Q: What does revTPSS give for orthorhombic SnSi2HfO8 (Pmmm, no. 47) (remark: doubtful: it includes the strain energy of another functional's geometry)?
A: The mixing enthalpy with respect to Pmmm Sn3HfO8 and Pmmm Si3HfO8 is 17.21 meV per atom.